First-principles data

| Formula | Space group | Case | Method | Result | measured |
|---|---|---|---|---|---|
| CdTeMoO6 | P-421m | +2.4% biaxial strain in the (001) plane | PBE+D3(BJ) | lattice parameter a 5.425 Å; c-axis length 8.922 Å; density 5.464 g cm⁻³; avg. NN distance r_NN 1.881 Å; distance from tellurium to the closest atom in its first coordination shell 1.910 Å; d_max from Te to its first coordination shell 2.215 Å | unstrained CdTeMoO6 (tetragonal, P-421m): a = 5.284 Å, density = 5.682 g/cm³ (calculated from X-ray cell) |
| LuPd2 | I4/mmm, #139 | - | PET-OMat-S (machine-learned potential) | B_0 110 GPa | - |